DFT results

crystal & symmetry & system & method & remark & result \\
\hline
Ta & Im-3m & free-standing 2.96 nm thick (111) film, 31 atomic layers, 300 K, current along [10-1], by projection on atomic spheres & DFT (r2SCAN) & magnetic here, unlike the bulk, perhaps spuriously; functionals differ widely on its moments & layer-resolved ballistic conductance fraction (layer 1 from the top) 2.7 %; layer-resolved ballistic conductance fraction (layer 2 from the top) 2.6 %; layer-resolved ballistic conductance fraction (layer 3 from the top) 1.9 %; layer-resolved ballistic conductance fraction (layer 4 from the top) 2.9 %; layer-resolved ballistic conductance fraction (layer 5 from the top) 2.8 %; layer-resolved ballistic conductance fraction (layer 6 from the top) 3.0 % \\
ditungsten nitride (W$_2$N) & I4$_1$/amd & suspended 0.93 nm diameter [100]-oriented nanowire, 24-atom W$_{16}$N$_8$ repeat unit, axial transport at 300 K, atomic-sphere projection & DFT (r2SCAN) & - & ballistic conductance projected onto the under-coordinated atoms, normalised to the total 36.0 % \\
Ru$_2$Al$_3$ & I4/mmm & self-supporting film (orientation (001), thickness 1.43 nm), 10-atomic-layer slab, Al-terminated on both sides, unrelaxed spacing of 1.26 Å to the subsurface Ru layer, T = 300 K, transport along [010], projected onto atomic spheres & DFT (r2SCAN) & - & fraction of the ballistic conductance carried by layer 7 from the top (Ru) 19.3 %; fraction of the ballistic conductance carried by layer 8 from the top (Al) 1.1 %; fraction of the ballistic conductance carried by layer 9 from the top (Ru) 25.8 %; fraction of the ballistic conductance carried by layer 10 from the top (Al) 2.0 % \\
OsAl & Pm$\bar{3}$m & self-supporting film (orientation (100), thickness 0.75 nm), thickness 5 atomic layers, two Al-terminated surfaces, T = 300 K, I ∥ [010], resolved by atomic-sphere weights & DFT (r2SCAN) & - & fraction of the ballistic conductance carried by layer 1 from the top (Al) 3.4 %; fraction of the ballistic conductance carried by layer 2 from the top (Os) 46.0 %; fraction of the ballistic conductance carried by layer 3 from the top (Al) 1.1 % \\
titanium trialuminide (Al$_3$Ti) & I4/mmm & suspended 0.86 nm diameter [110]-oriented nanowire, TiAl3-type D0_22 lattice, Al$_{15}$Ti$_5$ per 20-atom wire period, temperature 300 K, current along the axis, atom-projected onto spheres & DFT (r2SCAN) & magnetic here, unlike the bulk, perhaps spuriously; a lower magnetic state may have been missed & ballistic conductance projected onto the under-coordinated atoms, normalised to the total 80.0 % \\
PtAl & P2$_1$3 & suspended 2.1 nm diameter [100]-oriented nanowire, 116-atom Al$_{58}$Pt$_{58}$ repeat unit, axial transport at 300 K, atomic-sphere projection & DFT (r2SCAN) & the k-mesh may miscount a channel & ballistic conductance projected onto the under-coordinated atoms, normalised to the total 49.0 % \\
nickel monoaluminide (NiAl) & Pm$\bar{3}$m & self-supporting film (orientation (110), thickness 5.06 nm), decomposed using atomic-sphere projections, conduction along [001] at 300 K, film of 25 atomic planes & DFT (r2SCAN) & - & layer-resolved ballistic conductance fraction (layer 1 from the top, mixed Al–Ni plane) 4.9 %; layer-resolved ballistic conductance fraction (layer 2 from the top, mixed Al–Ni plane) 4.1 %; layer-resolved ballistic conductance fraction (layer 3 from the top, mixed Al–Ni plane) 4.1 %; layer-resolved ballistic conductance fraction (layer 4 from the top, mixed Al–Ni plane) 3.9 %; layer-resolved ballistic conductance fraction (layer 5 from the top, mixed Al–Ni plane) 3.7 %; layer-resolved ballistic conductance fraction (layer 6 from the top, mixed Al–Ni plane) 3.9 % \\
molybdenum (Mo) & Im$\bar{3}$m & self-supporting film (orientation (111), thickness 1.18 nm), thickness: 13 atomic layers, top-side adsorbate: ordered F at 5.8 atoms/nm², temperature: 300 K, transport direction: [10$\bar{1}$], partitioning: atomic-sphere projection & DFT (r2SCAN) & - & layer-resolved ballistic conductance fraction (layer 12 from the top) 5.6 %; layer-resolved ballistic conductance fraction (layer 13 from the top) 12.6 % \\
TiSi2 & Fddd & free-standing 1.24 nm thick (010) film, with a the shortest axis and c the longest, 18 atomic layers, both faces Si-terminated and cut 0.72 Å above the next Ti layer, with 4.9 F atoms/nm² adsorbed in an ordered layer on the top face, 300 K, current along [100], by projection on atomic spheres & DFT (r2SCAN) & - & fraction of the ballistic conductance carried by layer 12 from the top (Si) 1.7 %; fraction of the ballistic conductance carried by layer 13 from the top (Si) 1.5 %; fraction of the ballistic conductance carried by layer 14 from the top (Ti) 14.0 %; fraction of the ballistic conductance carried by layer 15 from the top (Si) 1.6 %; fraction of the ballistic conductance carried by layer 16 from the top (Si) 1.8 %; fraction of the ballistic conductance carried by layer 17 from the top (Ti) 19.9 % \\
diplatinum silicide (Pt$_2$Si) & I4/mmm & self-supporting film (orientation (001), thickness 1.89 nm), thickness 13 atomic layers, two Si-terminated surfaces, T = 300 K, I ∥ [010], resolved by atomic-sphere weights & DFT (r2SCAN) & - & fraction of the ballistic conductance carried by layer 7 from the top (Si) 1.3 % \\
titanium aluminide (TiAl) & P4/mmm & self-supporting film (orientation (111), thickness 1.39 nm), four-atom cell indices, 6 atomic planes thick, at 300 K, conduction along [1$\bar{1}$0], atom-projected within spheres & DFT (r2SCAN) & a lower magnetic state may have been missed; magnetic here, unlike the bulk, perhaps spuriously & layer-resolved ballistic conductance fraction (layer 1 from the top, mixed Al–Ti plane) 13.8 %; layer-resolved ballistic conductance fraction (layer 2 from the top, mixed Al–Ti plane) 18.3 %; layer-resolved ballistic conductance fraction (layer 3 from the top, mixed Al–Ti plane) 17.9 % \\
Ru$_2$Si & Pnma & self-supporting film (orientation (100), thickness 0.7 nm), 16-atomic-layer slab, Ru-terminated on both sides, unrelaxed spacing of 0.18 Å to the subsurface Si layer, T = 300 K, transport along [010], projected onto atomic spheres & DFT (r2SCAN) & magnetic here, unlike the bulk, perhaps spuriously; functionals differ widely on its moments & fraction of the ballistic conductance carried by layer 7 from the top (Ru) 6.6 %; fraction of the ballistic conductance carried by layer 8 from the top (Si) 0.4 % \\
cobalt monosilicide (CoSi) & P2$_1$3 & self-supporting film (orientation (100), thickness 1.75 nm), thickness: 32 atomic layers, both terminations: Co/Si, cut 0.87 Å above the next Co/Si layer, top-face adsorbate: H (ordered, 5.2 atoms/nm²), T: 300 K, current: in-plane <100> axis of higher conductance, projection: atomic spheres & DFT (r2SCAN) & magnetic here, unlike the bulk, perhaps spuriously; functionals differ widely on its moments & fraction of the ballistic conductance carried by layer 12 from the top (Co) 4.2 %; fraction of the ballistic conductance carried by layer 13 from the top (Co) 3.2 %; fraction of the ballistic conductance carried by layer 14 from the top (Si) 0.2 %; fraction of the ballistic conductance carried by layer 15 from the top (Si) 0.1 %; fraction of the ballistic conductance carried by layer 16 from the top (Co) 3.3 %; fraction of the ballistic conductance carried by layer 17 from the top (Co) 2.9 % \\
ditantalum nitride (Ta$_2$N) & P$\bar{3}$m1 & self-supporting film (orientation (10$\bar{1}$0), thickness 0.71 nm), 8 atomic planes thick, tantalum outermost on each side, initially 0.89 Å from the tantalum plane beneath, conduction along [1$\bar{2}$10] at 300 K, decomposed by atomic-sphere weights & DFT (r2SCAN) & magnetic here, unlike the bulk, perhaps spuriously; functionals differ widely on its moments & fraction of the ballistic conductance carried by layer 1 from the top (Ta) 23.2 %; fraction of the ballistic conductance carried by layer 2 from the top (Ta) 15.8 %; fraction of the ballistic conductance carried by layer 3 from the top (N) 1.8 %; fraction of the ballistic conductance carried by layer 4 from the top (Ta) 9.2 % \\